Computed values

When diffusion of Sb along the fcc Rh Σ5 (210)[001] symmetric tilt GB is calculated with RPBE (remark: the same calculation in r2SCAN missed its lab check), the E_segr vs the solute in its ground-state site in bulk Rh (<0 = bound) is -0.71 eV.
When F-doped 2H-MoS2 (P63/mmc) with 1% of S sites substituted (3.7×10²⁰ cm⁻³) (bulk layered crystal, periodic array of neutral dopants, at the undoped r2SCAN+rVV10 lattice, site symmetry m, no spin-orbit coupling) is calculated with TASK on r²SCAN+rVV10 geometries (remark: not checked against measurements; another form is close in energy, and other methods may prefer it), the ΔE_V on doping (host-core aligned) is -0.006 eV, the VBM spectral weight is 99 %, the VBM weight on F is 0.1 % and the VBM spin splitting (minority − majority) is 0.011 eV.
We ran r²SCAN on HSE06 geometries on In replacing Hf (InHf) in o-hafnium dioxide (#29) (charge +1, spin 1, about C1 symmetry, nucleus: O with 3 Hf at 2.04 to 2.25 Å, 2.42 Å from the atom with the most spin) (remark: a lower, rearranged state exists; the electron may be partly the host's own; in a test radical the isotropic part was over 25% off the all-electron value) and found that its isotropic ¹⁷O hyperfine constant A_iso is -19.8 MHz and its axial component of the ¹⁷O hyperfine tensor, (A∥ − A_iso)/2 is -18.6 MHz.
When the product complex of the gas-phase protolysis Sc(acac)3 + HI → Sc(acac)2I + Hacac (singlet; Hacac: acetylacetone (enol), acac: acetylacetonate) is calculated with ωB97X-D3(BJ), the molar entropy at 298 K and 1 bar referenced to the isolated reactants is -148.5 J/(mol K) and the net charge of the first reactant fragment from Hirshfeld population analysis is 0.21 e.
When the band of the bend of OH bonded to Si (mixed with the bend of OH bonded to Ga; the lower in wavenumber of 2 such; 2 modes per cell) at the reacting site before the step Ga-O-H* + HfCl4 → Ga-O-HfCl3* + HCl (earlier: GaMe3 binds at O-H and loses Me as CH4, then H2O replaces the grafted group's Me with OH, releasing CH4 (twice)) on SiO2(101) (α-cristobalite, 4.9 single silanols/nm²) (1.6 nm² cell) is calculated with PBEsol (remark: such values missed their lab check in r2SCAN+rVV10; another conformer than in r2SCAN+rVV10), the ω_harm (intensity-weighted mean) is 866 cm^-1.
We ran rev-vdW-DF2//r²SCAN+rVV10 on the ligand transfer F* + B(OCH3)3 → OCH3* + BF(OCH3)2, which hands OCH3 to a top La atom (originally bonded to 9 F) on LaF3(0001) facet (1.33 nm² cell) (remark: r2SCAN+rVV10 missed its lab check on barriers; a higher saddle may lie on the way; a lower path may exist; the saddle covers only a later part of the step) and found that its intrinsic barrier from the adsorbed state is 1.12 eV and its E_TS − E_separated reactants is 0.16 eV.
When Hf(NH2)Br4(ads) → Hf(NH2)Br3(ads) + Br(ads) on HfN(100) with mixed Hf/N termination is calculated with rev-vdW-DF2 (remark: this method missed its lab check), the E_a from the adsorbed reactant is 0.48 eV.
We ran ωB97M-V//ωB97X-D3(BJ) on the protolytic ligand substitution of TiI4(g) with CH3C(O)OH(g) that produces Ti(CH3C(O)O)I3(g) and releases HI(g) (remark: this method missed its lab check on activation energies) and found that its enthalpy of activation at 298 K (singlet pathway, from separated reactants) is 14.8 kJ/mol.
When an As vacancy in the interfacial region of pseudomorphic In0.5Al0.5As on In0.5Ga0.5As(001) (9.5 Å into the In0.5Ga0.5As from interface 2, at a site bonded to 2 Ga + 2 In) is calculated with HSE06 (remark: one site in one model; one charge is only metastable; not converged with the cell's size; this method missed its lab check; includes rebonding), the configuration-coordinate difference ΔQ between the +1 and -1 charge states is 12.0 amu^½ Å.
We ran r²SCAN molecular dynamics on one impact of a neutral 50 eV Ar atom on Si(111):H (one H per top Si atom) after exchange of 5.2 H per nm² for Cl (incident along the normal, aimed at a point 0.1 Å from the highest Si atom, on a line that passes 0.10 Å from H 1.5 Å above the top and 0.10 Å from Si at the top, slab at 0 K, depths below the host's highest atom, negative above it) (remark: one trajectory, not a mean) and found that its potential energy gain after 23.6 fs is 8.89 eV, its potential energy gain after 31 fs is 11.84 eV, its potential energy gain after 148.6 fs is 18.18 eV, its potential energy gain after 249.8 fs is 14.80 eV, its potential energy gain after 311.4 fs is 13.47 eV and its potential energy gain after 390.6 fs is 12.94 eV.
We ran HSE06 on B on N's site next to Si on B's site in h-BN (P63/mmc) (at the measured lattice, charge 0, spin 1/2, about Cs symmetry, nucleus: N with 3 B at 1.44 to 1.45 Å, 2.92 Å from the atom with the most spin, mean of 2 alike) and found that its isotropic ¹⁴N hfcc is 6.59 MHz, its ¹⁴N dipolar HFCC A_dip (A∥ = A_iso + 2A_dip) is 1.79 MHz, its ¹⁴N NQCC is -0.10 MHz, its Voronoi spin population of the atom is 0.035 electrons, its spin-up minus spin-down s occupation in the atom's PAW sphere is 0.003 electrons and its atomic p spin population ρ_p (PAW sphere) is 0.021 electrons.
We ran DD-PBE0 on r²SCAN geometries on an extra Co atom in amorphous Al3O3N (charge +1, mean over cells) (remark: not checked against measurements; a learned potential made the glass; a lower path may be missing) and found that its barrier for 10 Å migration out of its deepest site is 2.25 eV.
When Co replacing Ti (CoTi) in anatase titanium(IV) oxide (#141) (charge +2, spin 3/2, about C1 symmetry, nucleus: O with 3 Ti at 1.91 to 2.00 Å, 4.21 Å from the atom with the most spin, mean of 2 alike) is calculated with r²SCAN on HSE06 geometries (remark: a lower, rearranged state exists; in a test radical the isotropic part was over 25% off the all-electron value), the isotropic ¹⁷O hyperfine constant A_iso is -2.74 MHz and the axial component of the ¹⁷O hyperfine tensor, (A∥ − A_iso)/2 is -2.07 MHz.
We ran harmonic transition-state theory on r²SCAN+rVV10//rev-vdW-DF2 on the reaction SiH2I2* → SiH2I* + I* on Si-terminated IrSi(011) (axes b < a < c) precovered with 2.5 CH2CHCH2 per nm² (1.57 nm² cell) (remark: the same calculation in rev-vdW-DF2 missed its lab check on clean surfaces' barriers; the saddle is mainly another motion than the bond's breaking) and found that its base-10 logarithm of the per-site reverse rate constant in s⁻¹ at 300 °C and unit coverages is -14.7.
When the reaction AlHCl* → AlH* + Cl* on Al/Cu-terminated θ-CuAl2(101) is calculated with harmonic transition-state theory on rev-vdW-DF2 (remark: this method missed its lab check on barriers), the 200 °C forward rate constant, log10(k/s⁻¹) is 8.6, the 300 °C forward rate constant, log10(k/s⁻¹) is 9.3, the 400 °C forward rate constant, log10(k/s⁻¹) is 9.7 and the base-10 logarithm of the per-site reverse rate constant in s⁻¹ at 300 °C and unit coverages is 10.0.
When an O atom (bonded to 2 In and 2 Zn at 1.89 to 2.33 Å) in amorphous indium zinc oxide with an atomic In:Zn ratio of 1:2 (defect-free, quenched sample 7) is calculated with HSE06 on r²SCAN geometries (remark: such values missed their lab check; a learned potential made the glass), the C_Q(¹⁷O) is 2.26 MHz.
We ran PBEsol on r²SCAN geometries on Rh diffusion via vacancies in AlIr (#221) (on Ir's site, paired with a vacancy of Ir) (remark: not checked against measurements) and found that its solute–vacancy binding enthalpy at 0 K (positive when the pair is bound) is -0.01 eV.
When an Te/Te-interfaced GaSe-type In2SeTe bilayer, atomic planes Se-In-In-Te-Te-In-In-Se from the bottom, sliding AbbA BccB to AbbA CaaC (sites lettered from the bottom, anions in capitals) is calculated with rev-vdW-DF2 (remark: not checked against measurements; sensitive to the choice of valence shells), the line energy of a shear domain wall in the Frenkel-Kontorova model is 0.633 eV/nm, the tensile domain wall energy (Frenkel-Kontorova model) is 1.038 eV/nm and the Frenkel–Kontorova width of a tensile-type domain wall is 5.39 nm.
When the complex formed by Si replacing Al and N replacing O (SiAl–NO) in theta-aluminium oxide (charge +1, spin 1/2, on the Al site with 4 O at a mean 1.77 Å and the O site with 3 Al at a mean 1.79 Å, about C1 symmetry, nucleus: O with 1 Si at 1.64 Å and 2 Al at 1.97 to 1.98 Å, 2.69 Å from the atom with the most spin) is calculated with HSE06, the isotropic ¹⁷O hyperfine constant A_iso is -3.06 MHz, the axial component of the ¹⁷O hyperfine tensor, (A∥ − A_iso)/2 is -3.97 MHz, the Voronoi spin population of the atom is 0.020 electrons, the spin-up minus spin-down s occupation in the atom's PAW sphere is 0.001 electrons and the atomic p spin population ρ_p (PAW sphere) is 0.017 electrons.
When a Zn atom (bonded to 4 O; to 5 O without the defect; 3.06 Å from the defect) at an O vacancy (charge 0; the missing O was bonded to 2 In and 2 Zn; nearest metals In at 1.3 Å, Zn at 2.1 Å, In at 2.4 Å, Zn at 3.1 Å and Zn at 3.1 Å) in amorphous In-Ga-Zn oxide (In:Ga:Zn = 2:1:3) is calculated with r²SCAN (remark: not checked against measurements; a learned potential made the glass; with the core hole its sign may differ), the initial-state zinc 1s core-electron binding energy minus its mean value in the film without defects is 0.57 eV and the change in the atom's initial-state Zn 1s binding energy on introducing the defect is 0.55 eV.
When the recoil ejection of Ga from the surface of bare GaSb(110) slab (kick along the outward normal to the Ga atom, which has 3 Ga-Sb bonds to the surface and lies 0.77 Å below the highest atom, 1.58 nm² cell at 0 K) is calculated with r²SCAN (remark: not checked against measurements), the energy cost of removing a neutral gallium atom with all atomic positions fixed is 4.87 eV.
We ran PBE0-D3(BJ) on r²SCAN+rVV10 geometries on the reaction Si-H + CH3OH → Si-OCH3 + H2 of one molecule with one Si-H bond in hydrogenated amorphous silicon, with 10% H (modelled as H12Si108) (at one 1.5 Å bond picked as typical, with the attacked Si bonded to H at 1.50, Si at 2.38, Si at 2.39 and Si at 2.41 Å, and the leaving H to 1 Si) (remark: the same calculation in r2SCAN+rVV10 missed its lab check on reaction energies; a learned potential made the glass; some cells of the glass have a lower form) and found that its net reaction energy (zero at infinitely separated molecule and glass, byproduct evolved as free gas, exothermic negative) is 0.07 eV.
When an F atom (bonded to Ta of the surface) of reacted CF3 (split into CF2 (on Ta) and F (on Ta)) on bare cubic TaN(100), distorted (coverage 0.65 per nm²) is calculated with r²SCAN ΔSCF on r²SCAN+rVV10 geometries (remark: its lab check passed, but had no case like this; the thin slab distorts; the surface is metastable, as it has a lower form; the slab is probably too thin, so it may be 0.4 eV off; other products may be lower), the F 1s core-level binding energy relative to E_F (calibrated against one experimental peak) is 684.26 eV.
When Si replacing P (SiP) in ordered In0.5Al0.5P (#115) is calculated with HSE06 (remark: not checked against measurements), the PL FWHM (300 K, electron capture, initial charge 0) is 0.31 eV.
When Hf on Zr's site next to La on Zr's site in monoclinic ZrO2 (P21/c) (charge 0, spin 1/2, about C1 symmetry, nucleus: Zr with 7 O at 2.03 to 2.33 Å, 3.9 Å from the atom with the most spin) is calculated with r²SCAN on HSE06 geometries (remark: a lower, rearranged state exists), the quadrupole interaction constant eQV_zz/h for zirconium-91 is 22.1 MHz and the Voronoi spin population of the atom is 0.004 electrons.
When an O atom (bonded to 3 In and 1 Zn; 2.38 Å from the defect) at an O vacancy holding one H (charge -1; as H on metal; the missing O was bonded to 4 In; nearest metals In at 2.0 Å, In at 2.2 Å, In at 2.3 Å, In at 2.6 Å and Zn at 3.5 Å) in amorphous indium zinc oxide with an atomic In:Zn ratio of 2:1 is calculated with LAK on r²SCAN geometries (remark: such values missed their lab check; a learned potential made the glass; it may ionize in a larger cell; metals trap two of the electrons, and in HSE06 such forms are almost never as stable as charge +1), the C_Q(¹⁷O) is 4.56 MHz.
We ran RPBE//rev-vdW-DF2 on N2H4* → NH2NH* + H* on Mo(110) precovered with 4.5 N(CH3)2/nm² (1.12 nm² cell) (remark: the layer rearranges into a higher form than its reference, and a lower one may exist; any barrier to entering the layer is left out) and found that its TS energy vs. gas-phase reactant is 1.10 eV.
When Cl-adsorbed In0.5Ga0.5As(110) (θ = 11.0 Cl/nm², initially adsorbate-free surface) (1.46 nm² cell) is calculated with HSE06//r²SCAN+rVV10 (remark: a rebuilt layer, which a real surface needn't reach; r2SCAN+rVV10 missed its lab check on level shifts; the alloy is an ordered stand-in), the surface-modification-induced change in vacuum level relative to the electrostatic potential at the slab center is 1.93 eV.
We ran HISS on a normal As–As bond plus one extra H atom near the interface of Al2O3 with As-terminated GaAs(001) (1.0 Å into the GaAs from interface 1, the upper As-terminated (001) face of GaAs against Al2O3) (remark: one site in one model; includes a wider rearrangement of the stack; not checked against measurements) and found that its binding energy relative to an isolated H atom (positive if bound) with the Fermi level at the valence band maximum of GaAs is 2.07 eV.
When bond-breaking attack by aqueous HF, with H3O⁺ present, on the Al–O bond of the Al-silicate model cluster Al(OH)2(H2O)–OSi(OH)3 (3 further explicit waters, etchant at 1 mol/L, its parts already together, a path on which the metal first binds the new group) is calculated with PBE0-D3(BJ)/SMD//B3LYP-D4 (remark: this method missed its lab check; the metal has fewer neighbors than in many solids, so may react far more easily than its film; the metal may hold too few waters; ωB97M-V's barriers on metals are below measured ones; forms with a further bridge, which can be much lower, were left out), the log10(k_Eyring/s⁻¹) per bond at 25 °C with 1 mol/L pre-associated etchant is 2.1.
We ran r²SCAN+rVV10 on the reaction Si-O + HCl → Si-Cl + H-O of one molecule with one Si-O bond in amorphous MgSiO3 (at one 1.73 Å bond picked as typical, with the attacked Si bonded to 4 O, and the leaving O to 2 Si and 1 Mg at angles of 120° and 132° to the bond) (remark: a learned potential made the glass; other bonds change too; the molecule falls apart with no barrier) and found that its zero-point vibrational energy correction to the reaction energy (isolated molecule and bare glass as reactants) is 0.16 eV.
When the dissociation of adsorbed Si2Cl6 into adsorbed SiCl2SiCl3 and adsorbed Cl on the Si-terminated (10-12) surface of NbSi2 precovered with 7.8 Cl per nm² (1.53 nm² cell) is calculated with harmonic transition-state theory on rev-vdW-DF2 (remark: this method missed its lab check on clean surfaces' barriers; the surface itself rearranges; counts from the reactant's rearranged layer; only an estimate, as no saddle converged; may be too fast, as any rise to the separated fragments isn't counted), the log10 of the unblocked reaction probability per gas-surface encounter at 300 °C (no blocking by the layer) is -21.4.